| compound | system | functional | remark | EB(Ir 4f7/2) (EF = 0, calibrated to one experimental line) [eV] | Ir 4f7/2 binding energy shift relative to the substrate peak [eV] |
|---|---|---|---|---|---|
| clean (111) surface of iridium | surface Ir atom (bonded to 9 Ir, and to I and Hf of the adsorbate; 0.1 Å above the adsorbate-free surface's top heavy atom; one of 3 alike) beside intact adsorbed HfI4, surface concentration Γ = 0.98 nm⁻² | RPBE ΔSCF on r²SCAN+rVV10 geometries | its lab check passed, but had no case like this; partly dissociated, with a bond stretched by over 18%; at best metastable, as a reacted form is lower | 60.42 | -0.38 |